First-principles data

- Sr1 Te4 Y3 (I4/mmm), substrate: InAs(001): r2SCAN+rVV10 strain at the best simple match to InAs(001) 2.8 %, strain at the best match to InAs(001) that keeps its symmetry 2.8 %, strain at the best simple match to InAs(001) that keeps its symmetry 2.8 %